Ti3Br7Cl (space group Cm)
functional: r²SCAN+U+rVV10 shifted to the HSE06 gap
principal refractive index at 589 nm (18° from a): 1.83
refractive index n<sub>b</sub> at 589 nm: 2.01
refractive index n for 589 nm light polarised at 18° to the c axis: 2.17